First-principles data

tetragonal NaZn₂GaTe₄ (I4̄2m)
functional: r2SCAN+rVV10
electron density-of-states effective mass: 0.15 m0
effective electron mass mn* in the direction of lowest mass: 0.15 m0
maximum directional electron effective mass: 0.16 m0
vertical energy gap from the conduction band edge to the next band up: 1.17 eV
valence-band DOS effective mass: 0.91 m0
minimum eigenvalue of the hole effective-mass tensor: 0.62 m0